Simulation summary

cation-codoped polar orthorhombic Hf0.5Zr0.5O2 containing La (12.5% of cation sites) and Nb (12.5% of cation sites), stress-free, one quasi-random Hf12Zr12La4Nb4O64 cell, uniform polarization reversal with the polar and spacer layers swapping roles; GGA-PBEsol (remark: the same calculation in r2SCAN+rVV10 missed its lab check; real films switch at far lower fields); intrinsic coercive field from the path's steepest slope (forward): 4.3 MV/cm; intrinsic coercive field from the path's steepest slope (backward): 7.4 MV/cm
polar orthorhombic (Pca21) Hf0.5Zr0.5O2 with Y on 12.5% of the cation sites and Ta on 12.5% of the cation sites, stress-free, one quasi-random Hf12Zr12Y4Ta4O64 cell, uniform polarization reversal through the tetragonal structure; LDA (remark: the same calculation in r2SCAN+rVV10 missed its lab check; real films switch at far lower fields); intrinsic coercive field from the path's steepest slope (forward): 11.1 MV/cm; intrinsic coercive field from the path's steepest slope (backward): 11.7 MV/cm
polar o-phase of HfO2 (Pca2₁), (101) film at -1% biaxial strain, uniform polarization reversal through the tetragonal structure; GGA-PBEsol (remark: the same calculation in r2SCAN+rVV10 missed its lab check; real films switch at far lower fields); intrinsic coercive field from the path's steepest slope (forward): 17.5 MV/cm; intrinsic coercive field from the path's steepest slope (backward): 17.7 MV/cm
lanthanum-substituted HfO2 in the ferroelectric o-phase (Pca21) with a cation doping level of 6.25%, a compensating vacancy concentration of 1.56% of O sites and sequential dopant filling of adjacent (001) cation layers, stress-free, Hf30La2O63 cell, uniform polarization reversal with the polar and spacer layers swapping roles; r²SCAN (remark: the same calculation in r2SCAN+rVV10 missed its lab check; real films switch at far lower fields); intrinsic coercive field from the path's steepest slope (forward): 12.6 MV/cm; intrinsic coercive field from the path's steepest slope (backward): 11.0 MV/cm
polar orthorhombic (Pca21) HfO2 with La on 12.5% of the cation sites and F on 6.25% of the anion sites, stress-free, one quasi-random Hf28La4O60F4 cell, uniform polarization reversal with oxygen crossing the cation planes, through Pbcm; r²SCAN (remark: the same calculation in r2SCAN+rVV10 missed its lab check; real films switch at far lower fields); intrinsic coercive field from the path's steepest slope (forward): 17.7 MV/cm; intrinsic coercive field from the path's steepest slope (backward): 16.0 MV/cm
wurtzite Ga0.75Sc0.25N with In on 16.7% of the cation sites, stress-free, one quasi-random Ga28Sc12In8N48 cell, uniform polarization reversal through the layered hexagonal structure; GGA-PBEsol (remark: the same calculation in r2SCAN+rVV10 missed its lab check; real films switch at far lower fields); intrinsic coercive field from the path's steepest slope (forward): 21.4 MV/cm; intrinsic coercive field from the path's steepest slope (backward): 22.0 MV/cm
polar o-ZrO2 with 6.25% of the cations replaced by Gd and 1.56% of the O sites left vacant as compensation, (001) film at +1% biaxial strain, one quasi-random Zr30Gd2O63 cell, uniform polarization reversal through the tetragonal structure; r²SCAN (remark: the same calculation in r2SCAN+rVV10 missed its lab check; real films switch at far lower fields); intrinsic coercive field from the path's steepest slope (forward): 5.8 MV/cm; intrinsic coercive field from the path's steepest slope (backward): 4.2 MV/cm
Ti-alloyed polar Pca2₁ Hf0.5Zr0.5O2 with Ti on 6.25% of cation sites, (111) film at -1% biaxial strain, one quasi-random Hf15Zr15Ti2O64 cell, uniform polarization reversal with the polar and spacer layers swapping roles; GGA-PBEsol (remark: the same calculation in r2SCAN+rVV10 missed its lab check; another path to the same state is lower; real films switch at far lower fields); intrinsic coercive field from the path's steepest slope (forward): 10.6 MV/cm; intrinsic coercive field from the path's steepest slope (backward): 10.2 MV/cm
polar orthorhombic (Pca21) ZrO2 with Sr on 3.12% of the cation sites and compensating vacancies on 1.56% of the O sites, stress-free, one quasi-random Zr31SrO63 cell, uniform polarization reversal with oxygen crossing the cation planes, through Pbcm; r²SCAN+rVV10 (remark: this method missed its lab check; real films switch at far lower fields); intrinsic coercive field from the path's steepest slope (forward): 14.5 MV/cm; intrinsic coercive field from the path's steepest slope (backward): 14.5 MV/cm
polar o-Hf0.5Zr0.5O2 with 6.25% of the cations replaced by Al and 1.56% of the O sites left vacant as compensation, (001) film at -1% biaxial strain, one quasi-random Hf15Zr15Al2O63 cell, uniform polarization reversal through the tetragonal structure; r²SCAN (remark: the same calculation in r2SCAN+rVV10 missed its lab check; the tetragonal structure is distorted; real films switch at far lower fields); intrinsic coercive field from the path's steepest slope (forward): 8.2 MV/cm; intrinsic coercive field from the path's steepest slope (backward): 6.0 MV/cm
w-GaN:Sc with Sc at 33.3% of cation sites, (0001) film at 0% biaxial strain, one quasi-random Ga32Sc16N48 cell, uniform polarization reversal through the layered hexagonal structure; r²SCAN (remark: the same calculation in r2SCAN+rVV10 missed its lab check; real films switch at far lower fields); intrinsic coercive field from the path's steepest slope (forward): 26.0 MV/cm; intrinsic coercive field from the path's steepest slope (backward): 26.0 MV/cm
polar o-ZrO2 with 3.12% of the cations replaced by Ca and 1.56% of the O sites left vacant as compensation, (111) film at +3% biaxial strain, one quasi-random Zr31CaO63 cell, uniform polarization reversal with oxygen crossing the cation planes, through Pbcm; r²SCAN+rVV10 (remark: this method missed its lab check; real films switch at far lower fields); intrinsic coercive field from the path's steepest slope (forward): 14.8 MV/cm; intrinsic coercive field from the path's steepest slope (backward): 15.2 MV/cm
w-GaN:In with In at 50% of cation sites, stress-free, one quasi-random Ga24In24N48 cell, uniform polarization reversal through the layered hexagonal structure; r²SCAN (remark: the same calculation in r2SCAN+rVV10 missed its lab check; real films switch at far lower fields); intrinsic coercive field from the path's steepest slope (forward): 33.4 MV/cm; intrinsic coercive field from the path's steepest slope (backward): 33.3 MV/cm
polar o-ZrO2 with 12.5% of the cations replaced by In and 3.12% of the O sites left vacant as compensation, stress-free, one quasi-random Zr28In4O62 cell, uniform polarization reversal with the polar and spacer layers swapping roles; GGA-PBEsol (remark: the same calculation in r2SCAN+rVV10 missed its lab check; real films switch at far lower fields); intrinsic coercive field from the path's steepest slope (forward): 7.0 MV/cm; intrinsic coercive field from the path's steepest slope (backward): 7.0 MV/cm
oxygen-deficient wurtzite ZnO (4.17% of O sites vacant, no charge compensation), stress-free, Zn48O46 cell, uniform polarization reversal through the layered hexagonal structure; GGA-PBEsol (remark: the same calculation in r2SCAN+rVV10 missed its lab check; real films switch at far lower fields); intrinsic coercive field from the path's steepest slope (forward): 20.1 MV/cm; intrinsic coercive field from the path's steepest slope (backward): 20.3 MV/cm
Ce-alloyed polar Pca2₁ ZrO2 with Ce on 6.25% of cation sites, (111) film at -3% biaxial strain, one quasi-random Zr30Ce2O64 cell, uniform polarization reversal with oxygen crossing the cation planes, through Pbcm; GGA-PBEsol (remark: the same calculation in r2SCAN+rVV10 missed its lab check; real films switch at far lower fields); intrinsic coercive field from the path's steepest slope (forward): 13.7 MV/cm; intrinsic coercive field from the path's steepest slope (backward): 12.4 MV/cm
Sn-alloyed polar Pca2₁ ZrO2 with Sn on 12.5% of cation sites, stress-free, one quasi-random Zr28Sn4O64 cell, uniform polarization reversal through the tetragonal structure; r²SCAN+rVV10 (remark: this method missed its lab check; real films switch at far lower fields); intrinsic coercive field from the path's steepest slope (forward): 8.5 MV/cm; intrinsic coercive field from the path's steepest slope (backward): 11.3 MV/cm
calcium- and silicon-codoped wurtzite AlN, with 12.5% and 12.5% of cation sites occupied, respectively, stress-free, one quasi-random Al36Ca6Si6N48 cell, uniform polarization reversal through the layered hexagonal structure; LDA (remark: the same calculation in r2SCAN+rVV10 missed its lab check; real films switch at far lower fields); intrinsic coercive field from the path's steepest slope (forward): 30.2 MV/cm; intrinsic coercive field from the path's steepest slope (backward): 29.6 MV/cm
polar o-HfO2 with 3.12% of the cations replaced by Co and 1.56% of the O sites left vacant as compensation, stress-free, one quasi-random Hf31CoO63 cell, uniform polarization reversal with the polar and spacer layers swapping roles; r²SCAN+rVV10 (remark: this method missed its lab check; another path to the same state is lower; real films switch at far lower fields); intrinsic coercive field from the path's steepest slope (forward): 18.4 MV/cm; intrinsic coercive field from the path's steepest slope (backward): 15.8 MV/cm
charge-compensated Gd/Sc co-doped polar orthorhombic HfO2 (Pca2_1) with Gd on 3.12% and Sc on 3.12% of cation sites and vacancies on 1.56% of O sites, stress-free, one quasi-random Hf30GdScO63 cell, uniform polarization reversal through the tetragonal structure; r²SCAN (remark: the same calculation in r2SCAN+rVV10 missed its lab check; real films switch at far lower fields); intrinsic coercive field from the path's steepest slope (forward): 16.0 MV/cm; intrinsic coercive field from the path's steepest slope (backward): 14.2 MV/cm
w-AlN:In with In at 8.33% of cation sites, (0001) film at +2% biaxial strain, one quasi-random Al44In4N48 cell, uniform polarization reversal through the layered hexagonal structure; r²SCAN+rVV10 (remark: this method missed its lab check; real films switch at far lower fields); intrinsic coercive field from the path's steepest slope (forward): 31.4 MV/cm; intrinsic coercive field from the path's steepest slope (backward): 31.3 MV/cm
magnesium- and tantalum-codoped wurtzite AlN, with 25% and 12.5% of cation sites occupied, respectively, (0001) film at +1% biaxial strain, one quasi-random Al30Mg12Ta6N48 cell, uniform polarization reversal through the layered hexagonal structure; r²SCAN (remark: the same calculation in r2SCAN+rVV10 missed its lab check; real films switch at far lower fields); intrinsic coercive field from the path's steepest slope (forward): 17.6 MV/cm; intrinsic coercive field from the path's steepest slope (backward): 16.4 MV/cm
Ce-alloyed polar Pca2₁ HfO2 with Ce on 37.5% of cation sites, stress-free, one quasi-random Hf20Ce12O64 cell, uniform polarization reversal with oxygen crossing the cation planes, through Pbcm; r²SCAN (remark: the same calculation in r2SCAN+rVV10 missed its lab check; the polar phase is strongly distorted; real films switch at far lower fields); intrinsic coercive field from the path's steepest slope (forward): 13.5 MV/cm; intrinsic coercive field from the path's steepest slope (backward): 14.5 MV/cm
w-Ga0.75Sc0.25N:Al with Al at 16.7% of cation sites, stress-free, one quasi-random Ga28Sc12Al8N48 cell, uniform polarization reversal through the layered hexagonal structure; r²SCAN+rVV10 (remark: this method missed its lab check; real films switch at far lower fields); intrinsic coercive field from the path's steepest slope (forward): 24.4 MV/cm; intrinsic coercive field from the path's steepest slope (backward): 24.5 MV/cm